DFT results

## rhombohedral ordered In0.2Ga0.8P0.4As0.6 (space group R3m), (0001) in-plane biaxial strain of +2.4%
GFN1-xTB (tight binding) results
volume per atom: 24.4 A^3/atom

## CsRbTe2 (space group Pmc21), -2% biaxial strain in the (001) plane
DFT (PBEsol) results
volume per atom: 39.6 A^3/atom

## tetragonal Ag1 B1 Te2 (space group I-42d)
DFT-LDA results
volume per atom: 23.3 A^3/atom

## orthorhombic Al1 Hg2 K1 S4 (space group I222), P = 0.5 GPa
DFT-LDA results
volume per atom: 23.4 A^3/atom

## CdHg2Zn2Se5 (space group R3m), +3.6% biaxial strain in the (0001) plane
DFT (PBEsol) results
volume per atom: 27.1 A^3/atom

## tetragonal Ga2 S1 Si1 (space group I-42d), ε_[100] = -1%, uniaxial
HSE06 hybrid DFT results
volume per atom: 21.6 A^3/atom

## cubic La1 Pd1 Sb1 (space group F-43m)
DFT (PBEsol) results
volume per atom: 25.6 A^3/atom

## double perovskite LiLa2TaO6
r2SCAN meta-GGA results
volume per atom: 12.9 A^3/atom

## rhombohedral Bi1 In2 P1 (space group R3m)
DFT-LDA results
volume per atom: 30.4 A^3/atom

## tetragonal Cu3 Mo1 Zn2 (space group P4/mmm)
DFT (PBEsol) results
volume per atom: 12.6 A^3/atom

## tetragonal Ag1 Cd2 Fe1 (space group P4/mmm)
DFT (PBEsol) results
volume per atom: 16.6 A^3/atom

## BaSrPtZn (space group R3m)
r2SCAN meta-GGA results
volume per atom: 35.4 A^3/atom

## tetragonal Ge3 La1 Pt1 (space group I4mm), ε_[001] = +3%, uniaxial
r2SCAN meta-GGA results
volume per atom: 20.5 A^3/atom

## Ta2W4Ti (space group R-3m)
PET-OMat-S (machine-learned potential) results
volume per atom: 16.7 A^3/atom

## trigonal ordered Hg0.25Zn0.75S0.5Te0.5 (space group P3m1)
Stillinger-Weber (force field) results
volume per atom: 25.1 A^3/atom

## tetragonal Li2 P1 Rb1 S4 (space group I-42m)
r2SCAN meta-GGA results
volume per atom: 22.6 A^3/atom